orthorhombic AgCa2SbS4 (Fmm2) / r2SCAN meta-GGA (remark: has imaginary modes) / clamped-ion dielectric permittivity ε(∞): 8.03 / index of refraction (n): 2.83 / Δn: 0.260 / normal-incidence reflectance below the band gap: 0.229 / αel: 30.6 Å³ per formula unit / maximum polar-mode LO frequency ωLO: 324 1/cm
orthorhombic Zn2BaO3 (Immm) / r2SCAN meta-GGA / average on-site force constant of Ba: 101 N/m / average on-site force constant of Zn: 152 N/m / average on-site force constant of O: 133 N/m